Na2RhP in P4/nmm by DFT (r2SCAN) => formation energy per atom -0.51 eV atom⁻¹